| Compound | System | Theory | Result |
|---|---|---|---|
| H-terminated Ge(001)-(2×1) except at the reaction site | reaction Si3H8(g) → Si2H5* + SiH3* (dissociative adsorption; Si2H5 goes to the Ge atom and SiH3 to the Sn atom) at neighbouring atoms of two dimers in one row (bare Ge and bare Sn), slab model with a 2.56 nm² lateral cell | r2SCAN+rVV10 | d(Si–Ge) at the TS (bond formed) 2.56 Å; d(Si–Sn) at the TS (bond formed) 2.94 Å; transition-state interatomic distance of the Si–Si bond broken in the reaction 2.52 Å; lower bound on the TS imaginary frequency 75 cm-1 |
| clean adatom-covered Ge(111)-(2×2) surface | reaction SiH2I2(g) → SiH2I* + I* (dissociative adsorption; SiH2I goes to the Ge rest atom and I to the Ge adatom) at an adatom and the nearest rest atom (bare Ge and bare Ge), slab model with a 1.66 nm² lateral cell | r2SCAN+rVV10 | d(Si–Ge) at the TS (bond formed) 2.98 Å; d(I–Ge) at the TS (bond formed) 3.31 Å; R(Si-I) in the transition-state geometry, bond broken 2.55 Å; lower bound on the TS imaginary frequency 38 cm-1 |